Computed values

At the r2SCAN molecular dynamics level, a primary Si recoil in elemental silicon in Fd-3m (primary knock-on atom with 4 bonds to Si, directed along [1 0.31 -0.38], 56° from head-on with a bonded neighbor, aimed 0.2 Å wide of the Si atom 4.5 Å ahead, 144-atom system at 0 K) (remark: not checked against measurements; may be too low, as the damage wasn't relaxed; from the kinematics of one head-on collision with a free atom) shows a minimum Xe ion energy to give the threshold recoil (for any lasting damage) of 28.2 eV and a minimum electron energy to give the threshold recoil (for any lasting damage) of 179 keV.
At the r2SCAN molecular dynamics level, a recoiling N atom in Si3N4 (β-Si3N4 structure, off the threefold axes, bonded to 3 Si, 182-atom cell at 0 K, kicked about 3° off [0001], 34° from pointing at a bonded neighbour, on a line that passes 0.1 Å from the N atom 2.9 Å ahead) (remark: not checked against measurements; from the kinematics of one head-on collision with a free atom) shows a minimum Xe ion energy to give the threshold recoil (for any lasting damage) of 56.5 eV and a minimum electron energy to give the threshold recoil (for any lasting damage) of 113 keV.
At the r2SCAN molecular dynamics level, a primary O recoil in magnesium monoxide in Fm-3m (primary knock-on atom with 6 bonds to Mg, directed along [-0.38 0.53 1], 33° from head-on with a bonded neighbor, aimed 1.1 Å wide of the Mg atom 1.8 Å ahead, 184-atom system at 0 K) (remark: this method missed its lab check in oxides; from the kinematics of one head-on collision with a free atom) shows a minimum Xe ion energy to give the threshold recoil (for any lasting damage) of 88.3 eV and a minimum electron energy to give the threshold recoil (for any lasting damage) of 207 keV.